DFT results

According to DFT-r2SCAN, tetragonal BiSnSr₄ [P4/mmm, #123] has a Bi 6p orbital occupancy per atom of 4.9 and a bismuth 6p band centre (filled states only, Fermi level at zero) of -2.68 eV.
According to DFT-r2SCAN, tetragonal Ir₃V₂Mg [P4/mmm, #123] has a V 3d orbital occupancy per atom of 3.8, a vanadium 3d band centre (filled states only, Fermi level at zero) of -2.56 eV, an Ir 5d orbital occupancy per atom of 8.1 and an iridium 5d band centre (filled states only, Fermi level at zero) of -3.33 eV.
According to DFT-r2SCAN, hexagonal SnGa₅Ca₅ [P-6m2, #187] has a Ga 4s orbital occupancy per atom of 1.2, a gallium 4s band centre (filled states only, Fermi level at zero) of -6.18 eV, a Ga 4p orbital occupancy per atom of 2.6, a gallium 4p band centre (filled states only, Fermi level at zero) of -2.81 eV, a Sn 5s orbital occupancy per atom of 1.7 and a tin 5s band centre (filled states only, Fermi level at zero) of -7.03 eV.
According to DFT-r2SCAN, monoclinic Sn₄AuAg₂ [C2/m, #12] has a Sn 5p orbital occupancy per atom of 2.6 and a tin 5p band centre (filled states only, Fermi level at zero) of -3.23 eV.
At the DFT-r2SCAN level, orthorhombic PtRhZr₂ [Amm2, #38] shows a Zr 4d orbital occupancy per atom of 2.9, a zirconium 4d band centre (filled states only, Fermi level at zero) of -2.57 eV, a Rh 4d orbital occupancy per atom of 8.3, a rhodium 4d band centre (filled states only, Fermi level at zero) of -2.80 eV, a Pt 5d orbital occupancy per atom of 8.9 and a platinum 5d band centre (filled states only, Fermi level at zero) of -4.08 eV.
According to DFT-r2SCAN, monoclinic GaY₄SeS₂ [P2/m, #10] has an Y 4d orbital occupancy per atom of 2.1, a Ga 4s orbital occupancy per atom of 1.2, a gallium 4s band centre (filled states only, Fermi level at zero) of -6.20 eV, a Ga 4p orbital occupancy per atom of 2.5, a gallium 4p band centre (filled states only, Fermi level at zero) of -1.32 eV and a Se 4p orbital occupancy per atom of 4.6.
According to DFT-r2SCAN, trigonal Hf₂YP₃ [P-3m1, #164] has an Y 4d orbital occupancy per atom of 2.1, a Hf 5d orbital occupancy per atom of 3.1, a P 3p orbital occupancy per atom of 3.9 and a phosphorus 3p band centre (filled states only, Fermi level at zero) of -4.00 eV.
According to DFT-r2SCAN, orthorhombic In₃CuLa₆ [Pnnm, #58] has a La 5d orbital occupancy per atom of 2.2, a lanthanum 5d band centre (filled states only, Fermi level at zero) of -1.39 eV, a La 4f orbital occupancy per atom of 0.1, a lanthanum 4f band centre (filled states only, Fermi level at zero) of -0.91 eV, a Cu 3d orbital occupancy per atom of 9.6 and a copper 3d band centre (filled states only, Fermi level at zero) of -3.47 eV.
According to DFT-r2SCAN, Sr5Pt2Au2 [Cmce] has a Pt 5d orbital occupancy per atom of 9.5, a platinum 5d band centre (filled states only, Fermi level at zero) of -2.73 eV, an Au 5d orbital occupancy per atom of 9.9 and a gold 5d band centre (filled states only, Fermi level at zero) of -4.71 eV.
According to DFT-r2SCAN, Ba2Pt4SnGe3 [P-4m2] has a Sn 5p orbital occupancy per atom of 2.8, a tin 5p band centre (filled states only, Fermi level at zero) of -3.30 eV, a Ge 4s orbital occupancy per atom of 1.6, a germanium 4s band centre (filled states only, Fermi level at zero) of -8.71 eV, a Ge 4p orbital occupancy per atom of 3.0 and a germanium 4p band centre (filled states only, Fermi level at zero) of -3.47 eV.
At the r²SCAN+U level, Ag2FeSbO6 [P21/c] shows an Ag 4d orbital occupancy per atom of 9.5, a barycentre of the filled part of the Ag 4d band referenced to the valence band edge Ev of -2.72 eV, a Fe 3d orbital occupancy per atom of 5.6, a barycentre of the filled part of the Fe 3d band referenced to the valence band edge Ev of -6.23 eV, a Sb 5s orbital occupancy per atom of 0.7 and a barycentre of the filled part of the Sb 5s band referenced to the valence band edge Ev of -8.58 eV.
At the r²SCAN+rVV10 level, Rb2KSbCl6 [P21/c] shows a Rb 4p orbital occupancy per atom of 6.0, a barycentre of the filled part of the Rb 4p band referenced to the valence band edge Ev of -9.46 eV, a K 3p orbital occupancy per atom of 6.0, a barycentre of the filled part of the K 3p band referenced to the valence band edge Ev of -12.16 eV, a Sb 5s orbital occupancy per atom of 2.0 and a barycentre of the filled part of the Sb 5s band referenced to the valence band edge Ev of -6.87 eV.
According to DFT-r2SCAN, Nb3As [P42/n] has a Nb 4d orbital occupancy per atom of 4.3, a niobium 4d band centre (filled states only, Fermi level at zero) of -2.22 eV, an As 4s orbital occupancy per atom of 1.4, an arsenic 4s band centre (filled states only, Fermi level at zero) of -12.56 eV, an As 4p orbital occupancy per atom of 3.5 and an arsenic 4p band centre (filled states only, Fermi level at zero) of -4.87 eV.
At the r²SCAN+rVV10 level, monoclinic MnCoCuTe₃ [P2₁/m, #11] shows a Cu 3d orbital occupancy per atom of 9.7, a copper 3d band centre (filled states only, Fermi level at zero) of -2.80 eV, a Co 3d orbital occupancy per atom of 7.8, a cobalt 3d band centre (filled states only, Fermi level at zero) of -2.79 eV, a Mn 3d orbital occupancy per atom of 5.5 and a manganese 3d band centre (filled states only, Fermi level at zero) of -3.16 eV.
At the DFT-r2SCAN level, tetragonal In₂LaBa [P4/mmm, #123] shows an In 5s orbital occupancy per atom of 1.4, an indium 5s band centre (filled states only, Fermi level at zero) of -5.22 eV, an In 5p orbital occupancy per atom of 2.3 and an indium 5p band centre (filled states only, Fermi level at zero) of -1.32 eV.
According to r²SCAN+rVV10, monoclinic CdKSbSe₃ [P2₁/m, #11] has a K 3p orbital occupancy per atom of 6.0, a barycentre of the filled part of the K 3p band referenced to the valence band edge Ev of -13.52 eV, a Cd 4d orbital occupancy per atom of 10, a barycentre of the filled part of the Cd 4d band referenced to the valence band edge Ev of -8.02 eV, a Sb 5s orbital occupancy per atom of 1.9 and a barycentre of the filled part of the Sb 5s band referenced to the valence band edge Ev of -7.92 eV.
At the r²SCAN+rVV10 level, hexagonal Tl₃POS₃ [P6₃, #173] shows a Tl 6s orbital occupancy per atom of 1.9, a barycentre of the filled part of the Tl 6s band referenced to the valence band edge Ev of -3.75 eV, a Tl 6p orbital occupancy per atom of 0.7, a barycentre of the filled part of the Tl 6p band referenced to the valence band edge Ev of -2.47 eV, a P 3p orbital occupancy per atom of 1.5 and a barycentre of the filled part of the P 3p band referenced to the valence band edge Ev of -5.00 eV.
At the DFT-r2SCAN level, monoclinic Mn₄LaGe₆ [Cm, #8] shows a Ge 4s orbital occupancy per atom of 1.5, a germanium 4s band centre (filled states only, Fermi level at zero) of -8.61 eV, a Ge 4p orbital occupancy per atom of 2.8 and a germanium 4p band centre (filled states only, Fermi level at zero) of -3.06 eV.
At the r²SCAN+rVV10 level, InSbSe2 [R-3m] shows an In 5s orbital occupancy per atom of 1.7, an indium 5s band centre (filled states only, Fermi level at zero) of -4.04 eV, an In 5p orbital occupancy per atom of 1.2, a Sb 5s orbital occupancy per atom of 1.9, an antimony 5s band centre (filled states only, Fermi level at zero) of -9.06 eV and a Sb 5p orbital occupancy per atom of 2.5.
At the DFT-r2SCAN level, tetragonal Al₂Ca₅Sb [I4/mcm, #140] shows an Al 3p orbital occupancy per atom of 3.3, an aluminum 3p band centre (filled states only, Fermi level at zero) of -1.28 eV, a Sb 5s orbital occupancy per atom of 1.8, an antimony 5s band centre (filled states only, Fermi level at zero) of -9.28 eV, a Sb 5p orbital occupancy per atom of 4.9 and an antimony 5p band centre (filled states only, Fermi level at zero) of -2.45 eV.
According to r²SCAN+rVV10, monoclinic Tc₃CsSe₄Br₂ [P2₁/c, #14] has a Br 4p orbital occupancy per atom of 5.5 and a barycentre of the filled part of the Br 4p band referenced to the valence band edge Ev of -2.01 eV.
At the DFT-r2SCAN level, rhombohedral Ga₂Ir₇Sr₃ [R-3m, #166] shows an Ir 5d orbital occupancy per atom of 8.2, an iridium 5d band centre (filled states only, Fermi level at zero) of -2.57 eV, a Ga 4s orbital occupancy per atom of 1.2, a gallium 4s band centre (filled states only, Fermi level at zero) of -7.25 eV, a Ga 4p orbital occupancy per atom of 2.2 and a gallium 4p band centre (filled states only, Fermi level at zero) of -3.92 eV.
According to DFT-r2SCAN, orthorhombic Ni₅NbTi₆ [Cmmm, #65] has a Ti 3d orbital occupancy per atom of 2.9, a titanium 3d band centre (filled states only, Fermi level at zero) of -2.08 eV, a Nb 4d orbital occupancy per atom of 4.8, a niobium 4d band centre (filled states only, Fermi level at zero) of -1.73 eV, a Ni 3d orbital occupancy per atom of 8.8 and a nickel 3d band centre (filled states only, Fermi level at zero) of -2.55 eV.
At the r²SCAN+rVV10 level, orthorhombic SnInBa₂S₅ [Cmc2₁, #36] shows a Ba 5p orbital occupancy per atom of 6.0, a barium 5p band centre (filled states only, Fermi level at zero) of -13.54 eV, an In 5s orbital occupancy per atom of 1.1, an indium 5s band centre (filled states only, Fermi level at zero) of -6.60 eV, an In 5p orbital occupancy per atom of 1.5 and a Sn 5s orbital occupancy per atom of 1.4.